Computed values

With transition-state theory on optB88-vdW//r2SCAN+rVV10, we obtain for (1-ethyl-1,4-cyclohexadiene)(ethylbenzene)ruthenium adsorbed on SiO₂(101) in the α-cristobalite phase functionalized with Si-H groups at 4.9 nm⁻² (10 Pa gas pressure, 1.63 nm² cell) (remark: not checked against measurements) a lg θeq for molecular adsorption at 250 °C, with no reactions considered of -5.9.

With transition-state theory on r2SCAN+rVV10, we obtain for ZrCl4 adsorbed on a full inhibitor layer of butanethiol (bound by BuSH → C4H9S* + ½ H2; 6.1 per nm²), less one molecule per cell, on bare (110) face of tungsten (10 Pa gas pressure, 1.48 nm² cell) (remark: not checked against measurements; it binds more strongly between the inhibitors; rates may be too high at low temperature; the reference layer relaxed to a lower form; with estimated vibrations) a lg θeq for molecular adsorption at 250 °C, with no reactions considered of -8.3.

With transition-state theory on rev-vdW-DF2//r2SCAN+rVV10, we obtain for tricarbonyl(trimethylenemethane)ruthenium adsorbed on a full inhibitor layer of 3-hexyne (bound by hexyne + H* → C6H11*; 3.1 per nm²) on TiN(111) with a full monolayer of O at the next-layer N lattice sites and 1/3 ML H bonded to O (10 Pa gas pressure, 1.62 nm² cell) (remark: not checked against measurements; with estimated vibrations) a lg θeq for molecular adsorption at 250 °C, with no reactions considered of -11.2.

With transition-state theory on optB88-vdW//r2SCAN+rVV10, we obtain for H2 adsorbed on product state of O-H* + Ru(C₆H₆)(chd) → O-Ru(C₆H₆)(chd·H)* on a-HfO₂ at 6.7 OH nm⁻² (10 Pa gas pressure, 1.19 nm² cell) (remark: not checked against measurements; one patch of a glass that a learned potential made) a lg θeq for molecular adsorption at 250 °C, with no reactions considered of -6.9.

With transition-state theory on r2SCAN+rVV10, we obtain for RuO4 adsorbed on a full inhibitor layer of diethyl sulfide (bound by Et2S → C2H5S* + C2H5*; 2.5 per nm²) on bare (0001) face of ruthenium (10 Pa gas pressure, 1.57 nm² cell) (remark: not checked against measurements; the adsorbed precursor has a lower state, perhaps behind a barrier; the inhibitors move aside, over an unknown barrier; with estimated vibrations) a lg θeq for molecular adsorption at 250 °C, with no reactions considered of 0.0.

Calculations on dicarbonyl(cyclopentadienyl)(ethyl)ruthenium adsorbed on a full inhibitor layer of aniline (bound by aniline → C6H6N* + ½ H2; 5.4 per nm²) on bare (111) face of copper (10 Pa gas pressure, 1.48 nm² cell) with transition-state theory on optB88-vdW//r2SCAN+rVV10 (remark: not checked against measurements; with estimated vibrations) yield a lg θeq for molecular adsorption at 250 °C, with no reactions considered of -8.8.

Calculations on MoOCl4 adsorbed on Si(110), with one H on each top Si atom (1.25 nm² cell, gas at 10 Pa) with transition-state theory on HSE06-D3(BJ)//r2SCAN+rVV10 (remark: not checked against measurements; an electron probably moves on adsorption; its electronic state is in doubt) yield a lg θeq for molecular adsorption at 250 °C, with no reactions considered of -6.4.

Calculations on MoCl5 adsorbed on a full inhibitor layer of butanethiol (bound by BuSH → C4H9S* + H*; 3.6 per nm²), less one molecule per cell, on bare Si-Co-Si-terminated CoSi₂(111) surface (10 Pa gas pressure, 1.10 nm² cell) with transition-state theory on optB88-vdW//r2SCAN+rVV10 (remark: not checked against measurements; with estimated vibrations) yield a lg θeq for molecular adsorption at 400 °C, with no reactions considered of -0.1.

Calculations on MoO2Cl2 adsorbed on a full inhibitor layer of bis(dimethylamino)dimethylsilane (bound by SiMe2(NMe2)2 → SiC4H12N* + C2H6N*; 1.3 per nm²), less one molecule per cell, on bare cubic TaN(100), distorted (1.54 nm² cell, gas at 10 Pa) with transition-state theory on r2SCAN+rVV10 (remark: not checked against measurements; its electronic state is in doubt; the ideal slab's distortion is peculiar to this cell; with estimated vibrations) yield a lg θeq for molecular adsorption at 400 °C, with no reactions considered of 0.0.

Calculations on Si(NCO)4 adsorbed on non-crystalline Si₃N₄ with 4.3 surface NH₂ and 4.3 surface NH per square nanometer (10 Pa gas pressure, 1.16 nm² cell) with transition-state theory on HSE06-D3(BJ)//r2SCAN+rVV10 (remark: not checked against measurements; one patch of a glass that a learned potential made; the slab has a lower form) yield a lg θeq for molecular adsorption at 250 °C, with no reactions considered of -5.8.

With transition-state theory on rev-vdW-DF2//r2SCAN+rVV10, we obtain for bis(ethylcyclopentadienyl)ruthenium adsorbed on a full inhibitor layer of aniline (bound by aniline → C6H6N* + ½ H2; 3.9 per nm²) on (2×1)-O/Mo(110) with 1/2 ML of O at 3-fold sites (10 Pa gas pressure, 1.82 nm² cell) (remark: not checked against measurements; with estimated vibrations) a lg θeq for molecular adsorption at 250 °C, with no reactions considered of -9.4.

With transition-state theory on ωB97M-V//r2SCAN+rVV10, we obtain for MoF6 adsorbed on hydroxylated hexagonal La₂O₃(0001) slab with a surface OH concentration of 10.0 nm⁻² (10 Pa gas pressure, 1.20 nm² cell) (remark: not checked against measurements; includes a surface proton's move; the slab has a lower form; the surface has many forms, and lower ones may exist) a lg θeq for molecular adsorption at 250 °C, with no reactions considered of 0.0.

With transition-state theory on HSE06-D3(BJ)//r2SCAN+rVV10, we obtain for tricarbonyl(trimethylenemethane)ruthenium adsorbed on a full inhibitor layer of (dimethylamino)trimethylsilane (bound by SiMe3(NMe2) + H* → SiC3H9* + C2H7N; 2.8 per nm²) on OH-terminated wurtzite ZnO(0001) with a bridging hydroxyl density of 5.6 nm⁻² (10 Pa gas pressure, 1.44 nm² cell) (remark: not checked against measurements; the polar slab has an unscreened field; with estimated vibrations) a lg θeq for molecular adsorption at 250 °C, with no reactions considered of -10.5.

Calculations on bis(ethylcyclopentadienyl)ruthenium adsorbed on a full inhibitor layer of trimethoxy(propyl)silane (bound by Si(nPr)(OMe)3 → SiC6H15O3* + ½ H2; 1.4 per nm²), less one molecule per cell, on bare (0001) face of cobalt (10 Pa gas pressure, 1.47 nm² cell) with transition-state theory on rev-vdW-DF2//r2SCAN+rVV10 (remark: not checked against measurements; with estimated vibrations) yield a lg θeq for molecular adsorption at 250 °C, with no reactions considered of -3.3.

Calculations on H2O adsorbed on a full inhibitor layer of ethanol (bound by EtOH → C2H5O* + ½ H2; 4.2 per nm²) on bare Pt(111) (1.67 nm² cell, gas at 10 Pa) with transition-state theory on optB88-vdW//r2SCAN+rVV10 (remark: r2SCAN+rVV10 missed its lab check on layers' densities and losses) yield a lg θeq for molecular adsorption at 250 °C, with no reactions considered of -5.9.

Calculations on H2 adsorbed on a full inhibitor layer of 3-hexyne (bound by hexyne + H* → C6H11*; 2.8 per nm²) on native oxide of Co metal (wurtzite CoO(0001) model, 5.7 bridging OH groups per nm²) (10 Pa gas pressure, 1.40 nm² cell) with transition-state theory on rev-vdW-DF2//r2SCAN+rVV10 (remark: r2SCAN+rVV10 missed its lab check on layers' densities and losses; this method nearly closes the oxide's gap) yield a lg θeq for molecular adsorption at 250 °C, with no reactions considered of -6.2.